Within DFT (r2SCAN), Sr<sub>3</sub>Au<sub>4</sub>Zn<sub>7</sub> (C2/m) is found to have an electrons per atom (filled shells, Au 5d) of 9.8, a band centre from the Fermi level (filled shells, Au 5d) of -4.82 eV, an electrons per atom (filled shells, Zn 3d) of 10 and a band centre from the Fermi level (filled shells, Zn 3d) of -7.47 eV. Zr<sub>6</sub>Rh<sub>16</sub>Si<sub>7</sub> (Fm-3m) was studied in DFT (r2SCAN), where its electrons per atom (filled shells, Zr 4d) equals 2.9, its band centre from the Fermi level (filled shells, Zr 4d) equals -2.62 eV, its electrons per atom (filled shells, Rh 4d) equals 8.3, its band centre from the Fermi level (filled shells, Rh 4d) equals -3.01 eV, its electrons per atom (filled shells, Si 3p) equals 2.8 and its band centre from the Fermi level (filled shells, Si 3p) equals -4.37 eV. Gd<sub>2</sub>Ni<sub>3</sub>Si<sub>5</sub> (Ibam) was studied in DFT (r2SCAN), where its electrons per atom (filled shells, Si 3p) equals 2.9 and its band centre from the Fermi level (filled shells, Si 3p) equals -4.18 eV. Within DFT (r2SCAN), LaSc5Ru6 (Immm) is found to have an electrons per atom (filled shells, Ru 4d) of 7.5 and a band centre from the Fermi level (filled shells, Ru 4d) of -1.76 eV. Within DFT (r2SCAN), Ti<sub>5</sub>Pt<sub>4</sub>Ga (P4/mmm) is found to have an electrons per atom (filled shells, Ti 3d) of 2.9, a band centre from the Fermi level (filled shells, Ti 3d) of -2.10 eV, an electrons per atom (filled shells, Pt 5d) of 8.9, a band centre from the Fermi level (filled shells, Pt 5d) of -4.20 eV, an electrons per atom (filled shells, Ga 4s) of 1.1 and a band centre from the Fermi level (filled shells, Ga 4s) of -6.98 eV. Within DFT (r2SCAN), TiRh2P12 (C2/c) is found to have an electrons per atom (filled shells, Ti 3d) of 3.0, a band centre from the Fermi level (filled shells, Ti 3d) of -2.31 eV, an electrons per atom (filled shells, Rh 4d) of 8.1, a band centre from the Fermi level (filled shells, Rh 4d) of -4.27 eV, an electrons per atom (filled shells, P 3p) of 3.4 and a band centre from the Fermi level (filled shells, P 3p) of -5.28 eV. Within DFT (r2SCAN), Sc<sub>4</sub>CoBi (C2/c) is found to have an electrons per atom (filled shells, Sc 3d) of 1.9, a band centre from the Fermi level (filled shells, Sc 3d) of -1.48 eV, an electrons per atom (filled shells, Co 3d) of 7.9, a band centre from the Fermi level (filled shells, Co 3d) of -2.01 eV, an electrons per atom (filled shells, Bi 6s) of 1.7 and a band centre from the Fermi level (filled shells, Bi 6s) of -11.58 eV. SmNi4Sn2 (I4/mcm) was studied in DFT (r2SCAN), where its electrons per atom (filled shells, Sn 5p) equals 3.1 and its band centre from the Fermi level (filled shells, Sn 5p) equals -3.63 eV. quaternary Heusler VCoRuSi was studied in DFT (r2SCAN), where its electrons per atom (filled shells, V 3d) equals 3.9, its band centre from the Fermi level (filled shells, V 3d) equals -2.52 eV, its electrons per atom (filled shells, Co 3d) equals 7.9, its band centre from the Fermi level (filled shells, Co 3d) equals -2.38 eV, its electrons per atom (filled shells, Ru 4d) equals 7.5 and its band centre from the Fermi level (filled shells, Ru 4d) equals -3.33 eV. Within DFT (r2SCAN), Ru2SbAs3 (Pm) is found to have an electrons per atom (filled shells, As 4s) of 1.7, a band centre from the valence band top (filled shells, As 4s) of -10.97 eV, an electrons per atom (filled shells, As 4p) of 3.3 and a band centre from the valence band top (filled shells, As 4p) of -3.39 eV. Within DFT (r2SCAN), Hf<sub>2</sub>Al<sub>4</sub>C<sub>5</sub> (R-3m) is found to have an electrons per atom (filled shells, Hf 5d) of 2.7, an electrons per atom (filled shells, Al 3p) of 1.5, an electrons per atom (filled shells, C 2p) of 3.7 and a band centre from the Fermi level (filled shells, C 2p) of -2.92 eV. AuInSe<sub>2</sub> (P-42<sub>1</sub>m) was studied in r2SCAN+rVV10, where its electrons per atom (filled shells, Au 5d) equals 9.6, its band centre from the valence band top (filled shells, Au 5d) equals -2.69 eV, its electrons per atom (filled shells, In 5s) equals 1.1, its band centre from the valence band top (filled shells, In 5s) equals -5.52 eV, its electrons per atom (filled shells, In 5p) equals 1.6 and its electrons per atom (filled shells, Se 4p) equals 4.5. Within DFT (r2SCAN), MgPdCuGe (F-43m) is found to have an electrons per atom (filled shells, Ge 4p) of 3.5 and a band centre from the Fermi level (filled shells, Ge 4p) of -3.85 eV. Within DFT (r2SCAN), cubic perovskite CaNiH<sub>3</sub> is found to have an electrons per atom (filled shells, Ni 3d) of 9.0, a band centre from the Fermi level (filled shells, Ni 3d) of -2.21 eV, an electrons per atom (filled shells, H 1s) of 1.4 and a band centre from the Fermi level (filled shells, H 1s) of -6.21 eV. Within DFT (r2SCAN), Ti2GaSi3 (Amm2) is found to have an electrons per atom (filled shells, Ti 3d) of 3.2, a band centre from the Fermi level (filled shells, Ti 3d) of -2.06 eV, an electrons per atom (filled shells, Ga 4s) of 1.1, a band centre from the Fermi level (filled shells, Ga 4s) of -6.90 eV, an electrons per atom (filled shells, Ga 4p) of 2.2 and a band centre from the Fermi level (filled shells, Ga 4p) of -4.35 eV. La<sub>6</sub>GaAl (I4/mmm) was studied in DFT (r2SCAN), where its electrons per atom (filled shells, La 5d) equals 2.2, its band centre from the Fermi level (filled shells, La 5d) equals -1.16 eV, its electrons per atom (filled shells, La 4f) equals 0.1, its band centre from the Fermi level (filled shells, La 4f) equals -0.76 eV, its electrons per atom (filled shells, Ga 4s) equals 1.2 and its band centre from the Fermi level (filled shells, Ga 4s) equals -5.99 eV. Within r2SCAN+rVV10, C<sub>8</sub>H<sub>2</sub>CrN<sub>2</sub>O<sub>5</sub> (C2/c) is found to have an electrons per atom (filled shells, N 2p) of 3.3, a band centre from the valence band top (filled shells, N 2p) of -5.14 eV, an electrons per atom (filled shells, H 1s) of 0.6 and a band centre from the valence band top (filled shells, H 1s) of -6.51 eV. Within r2SCAN+rVV10, MgHgSeS (R3m) is found to have an electrons per atom (filled shells, Hg 5d) of 10, a band centre from the valence band top (filled shells, Hg 5d) of -6.57 eV, an electrons per atom (filled shells, Se 4p) of 5.1, a band centre from the valence band top (filled shells, Se 4p) of -2.33 eV, an electrons per atom (filled shells, S 3p) of 5.3 and a band centre from the valence band top (filled shells, S 3p) of -2.86 eV. Within r2SCAN+U, BaYCo<sub>4</sub>O<sub>7</sub> (Y-114) (Cc) is found to have an electrons per atom (filled shells, Ba 5p) of 5.9, a band centre from the valence band top (filled shells, Ba 5p) of -12.10 eV, an electrons per atom (filled shells, Y 4d) of 1.2, a band centre from the valence band top (filled shells, Y 4d) of -3.63 eV, an electrons per atom (filled shells, Co 3d) of 7.1 and a band centre from the valence band top (filled shells, Co 3d) of -3.31 eV. Within DFT (r2SCAN), GaNb3(PO4)6 (R3) is found to have an electrons per atom (filled shells, P 3p) of 1.0, a band centre from the valence band top (filled shells, P 3p) of -5.14 eV, an electrons per atom (filled shells, O 2p) of 5.0 and a band centre from the valence band top (filled shells, O 2p) of -2.88 eV. Y2Au2Zn3 (C2/m) was studied in DFT (r2SCAN), where its electrons per atom (filled shells, Y 4d) equals 2.4, its band centre from the Fermi level (filled shells, Y 4d) equals -2.33 eV, its electrons per atom (filled shells, Au 5d) equals 9.6, its band centre from the Fermi level (filled shells, Au 5d) equals -5.12 eV, its electrons per atom (filled shells, Zn 3d) equals 10 and its band centre from the Fermi level (filled shells, Zn 3d) equals -7.51 eV. Au<sub>2</sub>Sb<sub>3</sub>Xe<sub>2</sub>F<sub>19</sub> (P-1) was studied in r2SCAN+rVV10, where its electrons per atom (filled shells, Au 5d) equals 9.3, its band centre from the valence band top (filled shells, Au 5d) equals -2.11 eV, its electrons per atom (filled shells, Sb 5s) equals 0.6, its band centre from the valence band top (filled shells, Sb 5s) equals -8.76 eV, its electrons per atom (filled shells, Sb 5p) equals 0.8 and its band centre from the valence band top (filled shells, Sb 5p) equals -5.45 eV. K2CeCu2Se4 (C2/m) was studied in r2SCAN+rVV10, where its electrons per atom (filled shells, K 3p) equals 6.0, its band centre from the valence band top (filled shells, K 3p) equals -14.29 eV, its electrons per atom (filled shells, Ce 5d) equals 2.2, its electrons per atom (filled shells, Ce 4f) equals 1.1, its band centre from the valence band top (filled shells, Ce 4f) equals -1.18 eV and its electrons per atom (filled shells, Cu 3d) equals 9.7. Li2PbSiSe2S2 (C2) was studied in DFT (r2SCAN), where its electrons per atom (filled shells, S 3p) equals 4.9 and its band centre from the valence band top (filled shells, S 3p) equals -2.41 eV. NbBr<sub>5</sub> (niobium pentabromide) (P-1) was studied in r2SCAN+rVV10, where its electrons per atom (filled shells, Nb 4d) equals 3.6, its electrons per atom (filled shells, Br 4p) equals 5.2 and its band centre from the valence band top (filled shells, Br 4p) equals -1.81 eV. Sc<sub>5</sub>ZnGa<sub>4</sub> (P4/mmm) was studied in DFT (r2SCAN), where its electrons per atom (filled shells, Sc 3d) equals 2.0, its band centre from the Fermi level (filled shells, Sc 3d) equals -1.88 eV, its electrons per atom (filled shells, Zn 3d) equals 9.9, its band centre from the Fermi level (filled shells, Zn 3d) equals -7.35 eV, its electrons per atom (filled shells, Ga 4s) equals 1.2 and its band centre from the Fermi level (filled shells, Ga 4s) equals -6.74 eV. YCoZn (Amm2) was studied in DFT (r2SCAN), where its electrons per atom (filled shells, Y 4d) equals 2.5, its band centre from the Fermi level (filled shells, Y 4d) equals -2.04 eV, its electrons per atom (filled shells, Co 3d) equals 7.9, its band centre from the Fermi level (filled shells, Co 3d) equals -1.99 eV, its electrons per atom (filled shells, Zn 3d) equals 9.9 and its band centre from the Fermi level (filled shells, Zn 3d) equals -7.18 eV. La<sub>5</sub>AgSn<sub>2</sub> (I4/mmm) was studied in DFT (r2SCAN), where its electrons per atom (filled shells, Sn 5s) equals 1.4, its band centre from the Fermi level (filled shells, Sn 5s) equals -7.07 eV, its electrons per atom (filled shells, Sn 5p) equals 2.9 and its band centre from the Fermi level (filled shells, Sn 5p) equals -1.73 eV. Y<sub>2</sub>Pd<sub>5</sub>Ge<sub>2</sub> (P4/mmm) was studied in DFT (r2SCAN), where its electrons per atom (filled shells, Ge 4p) equals 3.0 and its band centre from the Fermi level (filled shells, Ge 4p) equals -3.60 eV. Within r2SCAN+rVV10, C<sub>18</sub>H<sub>46</sub>Cl<sub>2</sub>N<sub>2</sub>O<sub>2</sub>Si<sub>2</sub> (P-1) is found to have an electrons per atom (filled shells, N 2p) of 3.6, a band centre from the valence band top (filled shells, N 2p) of -7.08 eV, an electrons per atom (filled shells, H 1s) of 0.7, a band centre from the valence band top (filled shells, H 1s) of -4.98 eV, an electrons per atom (filled shells, Si 3p) of 1.5 and a band centre from the valence band top (filled shells, Si 3p) of -3.48 eV. Within r2SCAN+rVV10, AgAuSn<sub>2</sub>Te<sub>4</sub> (P2/m) is found to have an electrons per atom (filled shells, Sn 5p) of 2.1, an electrons per atom (filled shells, Te 5s) of 1.8, a band centre from the Fermi level (filled shells, Te 5s) of -11.46 eV, an electrons per atom (filled shells, Te 5p) of 4.3 and a band centre from the Fermi level (filled shells, Te 5p) of -3.10 eV. Within r2SCAN+rVV10, Na2SnGeSe4 (Pmn21) is found to have an electrons per atom (filled shells, Sn 5s) of 1.8, a band centre from the valence band top (filled shells, Sn 5s) of -5.57 eV, an electrons per atom (filled shells, Sn 5p) of 1.9, an electrons per atom (filled shells, Ge 4s) of 1.3, a band centre from the valence band top (filled shells, Ge 4s) of -9.47 eV and an electrons per atom (filled shells, Ge 4p) of 2.2.